First-principles data

a-GaZnO (Ga:Zn = 2:1), Ga atom (bonded to 4 O; 3.90 Å from the defect) at interstitial H (charge -1; as a hydroxyl; nearest metals Ga at 2.5 Å, Ga at 2.5 Å, Zn at 2.9 Å, Ga at 3.0 Å and Ga at 3.2 Å) by r²SCAN (remark: not checked against measurements; a learned potential made the glass; metals trap two of the electrons, and in HSE06 such forms are almost never as stable as charge +1; includes a lasting rearrangement of the glass; without the cell's charged background, about 0.2 eV higher per unit of positive charge; with the core hole its sign may differ) -> initial-state Ga 1s binding-energy shift (relative to its element's mean in the defect-free film) 0.10 eV, initial-state Ga 1s binding-energy shift (relative to the same atom without the defect) -0.03 eV
isolated Ti atom on substrate-free 1T-HfS2 single layer with a cross-layer S vacancy pair on nearest-neighbour top and bottom sites by rev-vdW-DF2 on r2SCAN+rVV10 geometries (remark: not checked against measurements; the highest hop lies on one face, not in the crossing) -> barrier to pass through the sheet from where it lands 2.03 eV
gas-phase reaction Mo(CO)5(NMe3) → Mo(CO)5 + NMe3 by ωB97M(2)//PBE0-D3(BJ) (remark: this method missed its lab check) -> bond dissociation enthalpy at 298 K 140.7 kJ/mol
monoclinic zirconium dioxide, Sn incorporated on the Zr sublattice (SnZr), charge +1, spin 1/2, about C1 symmetry, nucleus: O with 3 Zr at 2.04 to 2.18 Å, 2.87 Å from the atom with the most spin by HSE06 -> isotropic ¹⁷O hyperfine coupling a -5.56 MHz, axial ¹⁷O hyperfine coupling b (A∥ = a + 2b) -6.73 MHz, quadrupole coupling eQVzz/h of ¹⁷O -1.13 MHz, field-gradient asymmetry η 0.57, net spin on the atom (in its Voronoi cell) 0.038 electrons, net s spin on the atom (in its PAW sphere) 0.001 electrons
interstitial H near the interface of Hf0.5Zr0.5O2/SiO2 on Si(001), 0.3 Å into the amorphous SiO2 from interface 4, the lower (001) face of Si against SiO2, bonded to 1 O at charge +1, bonded to 1 Si at charge -1 by HISS (remark: one site in one model; its depth differs with its charge; the same calculation in HSE06 missed its lab check) -> effective correlation energy U (charge 0) -1.79 eV
CH3I* dissociation to CH3* + I* over the Ru/Si-terminated CsCl-type RuSi(110) slab by harmonic transition-state theory on rev-vdW-DF2 (remark: this method missed its lab check on barriers) -> log10 of the forward rate constant in s⁻¹ (200 °C) 3.7, log10 of the forward rate constant in s⁻¹ (300 °C) 5.3, log10 of the forward rate constant in s⁻¹ (400 °C) 6.3, log10 of the backward rate constant in s⁻¹ (300 °C, per site at unit coverages) -2.1, log10 of the reaction probability per collision from the gas (300 °C) -3.2
freestanding ZrO2 membrane with (100) faces and 6 cation layers, derived from the polar oIII polymorph (Pca2_1), polar axis c, 1×2 cell, bare, doped with 1 Ti for Zr per 51 Å² cell, dopants in the middle layers by r2SCAN on r2SCAN+rVV10 geometries (remark: not checked against measurements; includes the doped film's leaving its phase) -> solution energy (taking up rutile TiO2 and giving off monoclinic ZrO2) -0.301 eV per Ti, magnitude of the change on doping in the vacuum-level step 0.06 eV
amorphous InGaZnO4 (cooled at 3 K/ps), O atom (bonded to 1 In and 3 Ga; 2.95 Å from the defect) at interstitial H (charge -1; as H on metal; nearest metals Ga at 1.6 Å, In at 2.1 Å, Zn at 2.6 Å, Zn at 3.2 Å and Zn at 3.3 Å) by HSE06 on r2SCAN geometries (remark: such values missed their lab check; a learned potential made the glass; usually not the lowest form at this charge; includes a lasting rearrangement of the glass) -> quadrupole coupling C_Q of ¹⁷O -3.60 MHz
adsorbate-free β-Si3N4(0001), C atom (bonded to 3 H and N; 1.9 Å above the adsorbate-free surface's top heavy atom) of intact adsorbed SiMe3(NMe2), adsorption density 0.67 nm⁻² by r2SCAN ΔSCF on r2SCAN+rVV10 geometries (remark: not checked against measurements; the surface is metastable, as it has a lower form; at best metastable, as a reacted form is lower) -> core-level C 1s binding-energy shift (relative to C bonded to 3 H and N in gaseous SiMe3(NMe2)) -0.19 eV, initial-state part of the C 1s shift (relative to C bonded to 3 H and N in gaseous SiMe3(NMe2)) 1.17 eV, final-state (screening) part of the C 1s shift (relative to C bonded to 3 H and N in gaseous SiMe3(NMe2)) -1.36 eV
Al2O3 (aluminum oxide) in R-3c, corundum prototype, Strukturbericht D5_1 by r²SCAN -> lattice constant a 4.755 Å, lattice constant c 12.986 Å; vs experiment: a = 4.76, c = 12.991 Å (hexagonal, single crystal)
gas-phase conversion of TiF4 to Ti(OOH)F3 via protonolysis by H2O2 with release of HF by ωB97X-D3(BJ) -> activation entropy at 298 K and 1 bar (from separated reactants, singlet path) -160.1 J/(mol K), zero-point contribution to the activation enthalpy (from separated reactants, singlet path) -1.1 kJ/mol
RuAl (ruthenium aluminide) in Pm-3m, free-standing 1.04 nm thick (100) film, 7 atomic layers thick, Al-terminated top and bottom, top side covered with 5.6 ordered F adatoms per nm², current in the [010] direction at 300 K by RPBE on rescaled r2SCAN geometries (remark: not checked against measurements) -> ballistic conductance per width (Fermi level shifted by -0.2 eV) 14.2 G₀/nm, ballistic conductance per width (Fermi level shifted by -0.1 eV) 12.9 G₀/nm, ballistic conductance per width (Fermi level shifted by +0.1 eV) 9.54 G₀/nm, ballistic conductance per width (Fermi level shifted by +0.2 eV) 8.47 G₀/nm
isolated slab with 2 metal-atom layers built from bulk P21/c HfO2 in the (-111) orientation, double-sided H2O adsorption, 4 per side per 44 Å² cell by one-shot HSE06 on r2SCAN+rVV10 orbitals and geometries (remark: the same calculation in r2SCAN+rVV10 missed its lab check) -> surface energy (mean of both faces, relative to the crystal and free H2O at 0 K) -0.30 J/m², energy change from the bare film (per H2O taken up, negative if favorable) -0.950 eV
AlN (aluminum nitride), H interstitial (H_i), total magnetization (μB): 1 for q = 0, 0 for q = -1 by DD-r2SCAN + one-dimensional multiphonon theory with HSE06 coupling (remark: one charge is never the lowest (negative U); such values missed their lab check badly, and real capture can be far faster) -> direct multiphonon capture cross-section at 300 K (electron capture at charge 0) 6e-21 cm²
V_O in a-In-Zn-O (In:Zn = 5:1), N = 174 atoms, sample 1 by HISS + transition-state theory with r2SCAN prefactors (remark: a learned potential made the glass; not checked against measurements) -> log10 of the defect's diffusivity in cm²/s (charge +2, at 100 °C) -17.0, log10 of the defect's diffusivity in cm²/s (charge +2, at 200 °C) -13.8, log10 of the defect's diffusivity in cm²/s (charge +2, at 300 °C) -11.6, log10 of the defect's diffusivity in cm²/s (charge +2, at 400 °C) -10.2
the reaction Ru(chd)(CO)3(g) + 3 [AlH(CH3)2]2(g) → RuAl6(s) + chd(g) + 3 CO(g) + 6 CH3(g) + 6 CH4(g), chd: 1,3-cyclohexadiene by CCSD(T) with measured sublimation enthalpies and rev-vdW-DF2's formation energy of the solid -> reaction enthalpy at 298 K 8.10 eV